Simulation summary

crystal  space group  method  result
Y5Sb4S  Immm, #71  r2SCAN+rVV10  absorptive part of the interband relative permittivity at 0.5 eV 5.6; absorptive part of the interband relative permittivity at 0.75 eV 2.5; absorptive part of the interband relative permittivity at 1 eV 3.1; absorptive part of the interband relative permittivity at 1.25 eV 5.9; absorptive part of the interband relative permittivity at 1.5 eV 7.1; absorptive part of the interband relative permittivity at 2 eV 10
Zr3TaSe8  R-3m  r2SCAN+rVV10  absorptive part of the interband relative permittivity at 3 eV 3.2; absorptive part of the interband relative permittivity at 5 eV 11
AlCuPdRh  F-43m, #216  r²SCAN  absorptive part of the interband relative permittivity at 0.5 eV 14; absorptive part of the interband relative permittivity at 0.75 eV 22; absorptive part of the interband relative permittivity at 1 eV 27; absorptive part of the interband relative permittivity at 1.25 eV 26; absorptive part of the interband relative permittivity at 1.5 eV 26; absorptive part of the interband relative permittivity at 2 eV 19
Y2AsP  R-3m, #166  r²SCAN  absorptive part of the interband relative permittivity at 0.5 eV 0.63; absorptive part of the interband relative permittivity at 0.75 eV 0.45; absorptive part of the interband relative permittivity at 1 eV 6.6; absorptive part of the interband relative permittivity at 1.25 eV 10; absorptive part of the interband relative permittivity at 1.5 eV 12; absorptive part of the interband relative permittivity at 2 eV 10
ScNi4Si  Cmmm  r²SCAN  absorptive part of the interband relative permittivity at 3 eV 11; absorptive part of the interband relative permittivity at 5 eV 6.0
SrRhGa6  P4/mmm  r²SCAN  absorptive part of the interband relative permittivity at 0.5 eV 72; absorptive part of the interband relative permittivity at 0.75 eV 56; absorptive part of the interband relative permittivity at 1 eV 40; absorptive part of the interband relative permittivity at 1.25 eV 26; absorptive part of the interband relative permittivity at 1.5 eV 20; absorptive part of the interband relative permittivity at 2 eV 19
Bi2NiHf6  P-62m, #189  r²SCAN  absorptive part of the interband relative permittivity at 0.5 eV 22; absorptive part of the interband relative permittivity at 0.75 eV 34; absorptive part of the interband relative permittivity at 1 eV 29; absorptive part of the interband relative permittivity at 1.25 eV 29; absorptive part of the interband relative permittivity at 1.5 eV 27; absorptive part of the interband relative permittivity at 2 eV 18
Al2ZnAu4Sr  R-3m, #166  r²SCAN  absorptive part of the interband relative permittivity at 0.5 eV 60; absorptive part of the interband relative permittivity at 0.75 eV 64; absorptive part of the interband relative permittivity at 1 eV 41; absorptive part of the interband relative permittivity at 1.25 eV 30; absorptive part of the interband relative permittivity at 1.5 eV 21; absorptive part of the interband relative permittivity at 2 eV 17
AgMg7  I4/mmm, #139  r²SCAN  absorptive part of the interband relative permittivity at 3 eV 2.2; absorptive part of the interband relative permittivity at 5 eV 0.62
MgCe  P4/mmm, #123  r²SCAN  absorptive part of the interband relative permittivity at 0.5 eV 39; absorptive part of the interband relative permittivity at 0.75 eV 43; absorptive part of the interband relative permittivity at 1 eV 41; absorptive part of the interband relative permittivity at 1.25 eV 34; absorptive part of the interband relative permittivity at 1.5 eV 24; absorptive part of the interband relative permittivity at 2 eV 16
CaY2GaO  P4/mmm  r²SCAN  absorptive part of the interband relative permittivity at 0.5 eV 1.3; absorptive part of the interband relative permittivity at 0.75 eV 0.80; absorptive part of the interband relative permittivity at 1 eV 8.4; absorptive part of the interband relative permittivity at 1.25 eV 24; absorptive part of the interband relative permittivity at 1.5 eV 25; absorptive part of the interband relative permittivity at 2 eV 21
ZnPt6Mo  P4/mmm, #123  r²SCAN  absorptive part of the interband relative permittivity at 0.5 eV 65; absorptive part of the interband relative permittivity at 0.75 eV 69; absorptive part of the interband relative permittivity at 1 eV 59; absorptive part of the interband relative permittivity at 1.25 eV 55; absorptive part of the interband relative permittivity at 1.5 eV 47; absorptive part of the interband relative permittivity at 2 eV 47